## indium gallium aluminum phosphide InGa$_2$AlP$_4$ [Amm2, no. 38], P$_\text{In}$ (q = 0), 32-atom supercell, referenced to the pure elements
LDA results
remark: doubtful: it includes the strain energy of another functional's geometry
E$_f$: 2.22 eV

## half-Heusler MgAuSn [F-43m], neutral Mg vacancy, 24-atom cell, from the pure elements
r²SCAN+rVV10 results
remark: doubtful: it includes the strain energy of another functional's geometry
E$_f$: 2.06 eV

## lanthanum yttrium lutetium oxide La$_2$Y$_2$Lu$_2$O$_9$ [P3m1, no. 156], V$_\text{O}$ (q = 0) (next to 3 La, 3 Lu and 6 O), 45-atom supercell, referenced to the pure elements
r2SCAN results
E$_f$: 6.66 eV

## osmium ruthenium boride OsRu$_3$B$_8$ [Amm2, no. 38], V$_\text{Ru}$ (q = 0) (site 2 of 2), 36-atom supercell, referenced to the pure elements
PET-OMat-S (machine-learned potential) results
E$_f$: 3.74 eV

## Si5GeN8 [Pm], neutral N vacancy (site 2 of 8), 28-atom cell, from the pure elements
r2SCAN results
remark: doubtful
E$_f$: 5.63 eV

## SnSi$_7$Ge$_8$ [P1, no. 1], V$_\text{Si}$ (q = 0) (site 5 of 7), 32-atom supercell, referenced to the pure elements
PET-OMat-S (machine-learned potential) results
E$_f$: 2.55 eV

## indium gallium aluminum phosphide InGaAlP$_3$ [P3m1, no. 156], V$_\text{P}$ (q = 0) (next to 1 Al and 3 Ga), 24-atom supercell, referenced to the pure elements
revPBE results
remark: doubtful: it includes the strain energy of another functional's geometry
E$_f$: 2.91 eV

## AlIn$_4$As$_2$Sb$_3$ [Cm, no. 8], Sb$_\text{As}$ (q = 0) (next to 3 Al and 1 In), 30-atom supercell, referenced to the pure elements
SevenNet-0 (machine-learned potential) results
E$_f$: 0.17 eV

## Hf3TaSi8 [C222], neutral Si vacancy (next to 4 Hf, 9 Si and 1 Ta), 24-atom cell, from the pure elements
PBE results
E$_f$: 2.18 eV

## BAl3P2As2 [P3m1], neutral Al-on-As antisite (next to 1 Al and 3 B), 32-atom cell, from the pure elements
LDA results
E$_f$: 1.93 eV

## WGeSi [I4mm, no. 107], Ge$_\text{W}$ (q = 0), 27-atom supercell, referenced to the pure elements
PET-OMat-S (machine-learned potential) results
E$_f$: 3.67 eV

## niobium molybdenum sulfide NbMo$_3$S$_8$ [P$\bar{6}$m2, no. 187], V$_\text{Mo}$ (q = 0) (site 1 of 2), 36-atom supercell, referenced to the pure elements
PET-OMAD-S (machine-learned potential) results
remark: doubtful: it includes the strain energy of another functional's geometry
E$_f$: 6.51 eV

## Si$_4$C$_3$Ge [Amm2, no. 38], V$_\text{Si}$ (q = 0) (next to 4 C), 48-atom supercell, referenced to the pure elements
r²SCAN+rVV10 results
remark: doubtful: it includes the strain energy of another functional's geometry
E$_f$: 3.43 eV

## EuFe2As2 [I4/mmm], neutral As vacancy, 25-atom cell, from the pure elements
r²SCAN+rVV10 results
remark: doubtful: it includes the strain energy of another functional's geometry
E$_f$: 1.77 eV

## Ti2Ag [I4/mmm], neutral Ag-on-Ti antisite, 27-atom cell, Ag-rich
PET-OMAD-S (machine-learned potential) results
E$_f$: 0.56 eV

## intermetallic MgLaGa [P31m, no. 157], V$_\text{Ga}$ (q = 0) (next to 6 La and 3 Mg), 27-atom supercell, referenced to the pure elements
PET-OMat-S (machine-learned potential) results
E$_f$: 1.95 eV